DFT results

CrB-type CuZr (+1.5% isotropic strain within the (100) plane) was studied in PET-OMat-S (machine-learned potential), where its strain energy E<sub>s</sub> equals 3.923 meV per atom and its ⟨σ<sub>∥</sub>⟩ (tension positive) equals 2.604 GPa.

monoclinic ordered Sc<sub>0.5</sub>Al<sub>0.5</sub>N (No. 12) (+1% isotropic strain within the (001) plane) was studied in DFT-PBEsol, where its strain energy E<sub>s</sub> equals 2.719 meV per atom and its ⟨σ<sub>∥</sub>⟩ (tension positive) equals 4.524 GPa.

monoclinic C<sub>6</sub>Ta<sub>5</sub>Ti (No. 12) (-3% isotropic strain within the (001) plane) was studied in PET-MAD-S 1.6 (machine-learned potential), where its strain energy E<sub>s</sub> equals 26.57 meV per atom and its ⟨σ<sub>∥</sub>⟩ (tension positive) equals -13.82 GPa.

Within DFT-PBEsol, hexagonal C<sub>2</sub>SiZr (No. 186) (-3% isotropic strain within the (10-10) plane) is found to have a strain energy E<sub>s</sub> of 22.57 meV per atom and a ⟨σ<sub>∥</sub>⟩ (tension positive) of -9.180 GPa.

Ga3AlN4 (Cm) (+2.4% uniaxial strain along [001]) was studied in DFT-PBEsol, where its strain energy E<sub>s</sub> equals 5.759 meV per atom and its uniaxial stress (tension positive) equals 7.040 GPa.

La3YO6 (R-3) (-2% biaxial strain in the (0001) plane) was studied in DFT-PBE, where its strain energy E<sub>s</sub> equals 7.070 meV per atom and its ⟨σ<sub>∥</sub>⟩ (tension positive) equals -3.126 GPa.

trigonal Cd<sub>3</sub>Hg<sub>3</sub>S<sub>5</sub>Se (No. 156) (-1% isotropic strain within the (0001) plane) was studied in DFT-PBEsol, where its strain energy E<sub>s</sub> equals 1.678 meV per atom and its ⟨σ<sub>∥</sub>⟩ (tension positive) equals -0.939 GPa.

Within MACE-MPA-0 (machine-learned potential), monoclinic ordered Hf<sub>0.2</sub>Zr<sub>0.8</sub>N (No. 12) (+4.5% [010]/[100] shear strain) is found to have a strain energy E<sub>s</sub> of 12.55 meV per atom and a τ<sub>shear</sub> of 7.399 GPa.

trigonal PtRh<sub>2</sub>Ru<sub>3</sub> (No. 156) (-1% isotropic strain within the (0001) plane) was studied in DFT-PBE (remark: doubtful: it includes the strain energy of another functional's geometry), where its strain energy E<sub>s</sub> equals 27.20 meV per atom.

monoclinic ordered Mg<sub>0.6</sub>Zn<sub>0.4</sub>O (No. 12) (ε_[001] = +1.5%, uniaxial) was studied in rigid-ion Morse (force field), where its strain energy E<sub>s</sub> equals 1.832 meV per atom and its uniaxial stress (tension positive) equals 4.214 GPa.

Within DFT-PBEsol, Ca3PbF8 (Cmmm) (-1.5% biaxial strain in the (001) plane) is found to have a strain energy E<sub>s</sub> of 2.664 meV per atom and a ⟨σ<sub>∥</sub>⟩ (tension positive) of -2.064 GPa.

corundum-type chromic oxide (+1% isotropic strain within the (11-20) plane) was studied in PET-OMat-S (machine-learned potential), where its strain energy E<sub>s</sub> equals 2.152 meV per atom and its ⟨σ<sub>∥</sub>⟩ (tension positive) equals 3.341 GPa.

Within SCAN, a 2D form of bismuth(III) telluride (in-plane ε<sub>xx</sub> = ε<sub>yy</sub> = -1%) is found to have a strain energy E<sub>s</sub> of 1.883 meV per atom and a mean normal membrane stress (tension positive) of -0.752 N/m.

Within DFT-PBE, trigonal magnesium germanium nitride (No. 156) (+6.75% [1-100]/[0001] shear strain) is found to have a strain energy E<sub>s</sub> of 9.704 meV per atom and a τ<sub>shear</sub> of 3.738 GPa.

Within PBE+D3(BJ), hexagonal ordered AlSe<sub>0.5</sub>S<sub>0.5</sub> (No. 187) (-0.75% isotropic strain within the (0001) plane) is found to have a strain energy E<sub>s</sub> of 0.988 meV per atom and a ⟨σ<sub>∥</sub>⟩ (tension positive) of -0.921 GPa.

Within DFT-PBEsol, monoclinic AgIn (No. 6) (+1.6% isotropic strain within the (001) plane) is found to have a strain energy E<sub>s</sub> of 2.725 meV per atom and a ⟨σ<sub>∥</sub>⟩ (tension positive) of 1.121 GPa.

Within PET-OMat-S (machine-learned potential), TiCoSi (P-62m) (-1.5% uniaxial strain along [0001]) is found to have a strain energy E<sub>s</sub> of 1.463 meV per atom and a uniaxial stress (tension positive) of -2.359 GPa.

Within DFT (r2SCAN), Mg3Zn2CdO6 (Pm) (-2.4% uniaxial strain along [010]) is found to have a strain energy E<sub>s</sub> of 2.747 meV per atom and a uniaxial stress (tension positive) of -2.892 GPa.

Within DFT-PBEsol, K2BiSbO6 (R3) (-1.5% biaxial strain in the (10-10) plane) is found to have a strain energy E<sub>s</sub> of 2.396 meV per atom and a ⟨σ<sub>∥</sub>⟩ (tension positive) of -1.573 GPa.

rhombohedral AlInN<sub>4</sub>Sc<sub>2</sub> (No. 166) (ε_[0001] = -1%, uniaxial) was studied in PET-OMat-S (machine-learned potential), where its strain energy E<sub>s</sub> equals 1.239 meV per atom and its uniaxial stress (tension positive) equals -3.606 GPa.

tetragonal Mg<sub>2</sub>N<sub>4</sub>SiSn (No. 82) (-3% isotropic strain within the (001) plane) was studied in SevenNet-l3i5 (machine-learned potential), where its strain energy E<sub>s</sub> equals 12.34 meV per atom and its ⟨σ<sub>∥</sub>⟩ (tension positive) equals -5.477 GPa.

Within MACE-MPA-0 (machine-learned potential), rock-salt titanium mononitride (-1.5% isotropic strain within the (110) plane) is found to have a strain energy E<sub>s</sub> of 6.958 meV per atom and a ⟨σ<sub>∥</sub>⟩ (tension positive) of -8.020 GPa.

rhombohedral Co<sub>3</sub>GeNiSi<sub>3</sub> (No. 146) (-1% isotropic strain within the (0001) plane) was studied in PET-OMat-S (machine-learned potential), where its strain energy E<sub>s</sub> equals 2.493 meV per atom and its ⟨σ<sub>∥</sub>⟩ (tension positive) equals -3.579 GPa.

Within PET-OMat-S (machine-learned potential), monoclinic tungstic oxide (No. 14) (-1.6% isotropic strain within the (001) plane) (remark: doubtful) is found to have a strain energy E<sub>s</sub> of 3.157 meV per atom and a ⟨σ<sub>∥</sub>⟩ (tension positive) of -1.913 GPa.

ZnGaPS (R3m) (-0.5% biaxial strain in the (0001) plane) was studied in DFT (LDA), where its strain energy E<sub>s</sub> equals 0.624 meV per atom and its ⟨σ<sub>∥</sub>⟩ (tension positive) equals -0.962 GPa.

GeSi2N4 (Pm) (+0.8% uniaxial strain along [100]) was studied in GFN1-xTB (tight binding), where its strain energy E<sub>s</sub> equals 0.373 meV per atom and its uniaxial stress (tension positive) equals 1.269 GPa.

Within GFN1-xTB (tight binding), 10H-carborundum (No. 156) (+1.2% isotropic strain within the (0001) plane) is found to have a strain energy E<sub>s</sub> of 4.887 meV per atom and a ⟨σ<sub>∥</sub>⟩ (tension positive) of 5.665 GPa.

Within MACE-MPA-0+D3(BJ) (machine-learned potential), rhombohedral ordered Sn<sub>0.2</sub>Si<sub>0.8</sub>C (No. 160) (+3% isotropic strain within the (0001) plane) is found to have a strain energy E<sub>s</sub> of 28.12 meV per atom and a ⟨σ<sub>∥</sub>⟩ (tension positive) of 12.33 GPa.

Within PET-OMAD-S (machine-learned potential), monoclinic AsGaInSb (No. 6) (+4.5% [100]/[010] shear strain) is found to have a strain energy E<sub>s</sub> of 4.736 meV per atom and a τ<sub>shear</sub> of 1.166 GPa.

Within MACE-MPA-0 (machine-learned potential), tetragonal Co<sub>6</sub>Ga<sub>2</sub>Mn<sub>3</sub>Si (No. 139) (-1% isotropic strain within the (001) plane) is found to have a strain energy E<sub>s</sub> of 1.415 meV per atom and a ⟨σ<sub>∥</sub>⟩ (tension positive) of -1.924 GPa.

Within DFT (LDA), monoclinic ordered Hf<sub>0.5</sub>Zr<sub>0.5</sub>O<sub>2</sub> (No. 7) (-2% isotropic strain within the (100) plane) is found to have a strain energy E<sub>s</sub> of 11.64 meV per atom and a ⟨σ<sub>∥</sub>⟩ (tension positive) of -7.893 GPa.

Within DFT-PBE, rhombohedral AlBN<sub>2</sub> (No. 160) (+1% isotropic strain within the (0001) plane) is found to have a strain energy E<sub>s</sub> of 2.707 meV per atom and a ⟨σ<sub>∥</sub>⟩ (tension positive) of 5.330 GPa.